Simulation summary

| Compound | Symmetry | System | Functional | Result |
|---|---|---|---|---|
| ThVO4(213) surface | I41/a | - | r2SCAN meta-GGA | surface energy σ 1.10 J/m² |
| BaV4Sb12 | Im-3 | j: 0.45, double counting: fixed, kelvin: 600 | PBEsol+DMFT at 600 K with J = 0.45 eV and a fixed double counting | relative DMFT spectral weight of the magnetic ions at the poorer gap edge (taken as 0 for no gap or a gap set by a wide band) 0.00 % |
| SrZnAl2S5 | P21 | - | r2SCAN meta-GGA | formation enthalpy -1.49 eV/atom |
| Ga2AlAs3 | Cc | - | HSE06 hybrid DFT | calculated E_g^dir 1.86 eV |
| ZnAl2SnO6 | Pc | - | r2SCAN+rVV10 | magnetic moment 0.00 Bohr magnetons per atom |
| BaMnO2 | Imma | - | r2SCAN meta-GGA | V/N 16.4 Å3/atom |
| Hg3Bi2P4 | P4/mmm | - | r2SCAN+rVV10 | formation enthalpy 0.21 eV/atom |
| ZrNbMn3Al | P63mc | - | r2SCAN meta-GGA | G 86 GPa; modulus of elasticity in tension 199 GPa |